Calculated properties

Sb2TeSe2 (Pnma) / HSE06 / computed band gap 0.36 eV